Computed values

crystal; system; functional; harmonic wave number ν̃ of vibration 1 of 6 in order of increasing energy [cm-1]; harmonic wave number ν̃ of vibration 2 of 6 in order of increasing energy [cm-1]; harmonic wave number ν̃ of vibration 3 of 6 in order of increasing energy [cm-1]; harmonic wave number ν̃ of vibration 4 of 6 in order of increasing energy [cm-1]; harmonic wave number ν̃ of vibration 5 of 6 in order of increasing energy [cm-1]; harmonic wave number ν̃ of vibration 6 of 6 in order of increasing energy [cm-1]
gaseous MoClBr2; name: dibromochloromolybdenum; ωB97X-D3(BJ); 56; 66; 84; 272; 349; 442